crystal	symmetry	case	functional	remark	result
β-YF3-type samarium fluoride	-	at 600 K	r2SCAN	-	a-axis lattice thermal conductivity 2.6 W/(m K); b-axis lattice thermal conductivity 2.6 W/(m K); lattice thermal conductivity κl in the c direction 2.0 W/(m K)
BiGaTe	Pm	-	r²SCAN and r²SCAN+rVV10	signs depend on the cell's orientation	linear electro-optic coefficient r33 2.99 pm/V; linear electro-optic coefficient r11 -1.86 pm/V; linear electro-optic coefficient r62 1.46 pm/V; linear electro-optic coefficient r21 1.21 pm/V; linear electro-optic coefficient r51 -0.71 pm/V; linear electro-optic coefficient r53 0.60 pm/V